Computed values

formula & space group & theory & result \\
\hline
hexagonal TmFe4B & P6/mmm, no. 191 & r2SCAN meta-GGA & mass per unit volume 8.70 g/cm3; formation energy ΔEcp relative to the most competing phases 21 meV/atom; total density of states (TDOS) at EF 0.37 per eV per atom \\
orthorhombic Ca2Rh5B4 & Fmmm, no. 69 & r2SCAN meta-GGA & mass per unit volume 7.08 g/cm3; formation energy ΔEcp relative to the most competing phases 4 meV/atom; cohesive energy Ec 5.80 eV atom⁻¹; total density of states (TDOS) at EF 0.38 per eV per atom \\